unimolecular decomposition of PHBr(g) to PBr(g) and H(g); ωB97M-V//ωB97X-D3(BJ) (remark: not checked against measurements); bond strength (BDE, 0 K) 3.08 eV
unimolecular decomposition of WHF3(g) to WF3(g) and H(g); B2GP-PLYP-D3(BJ)//ωB97X-D3(BJ) (remark: not checked against measurements; a ground state's spin is unsure); bond strength (BDE, 0 K) 2.80 eV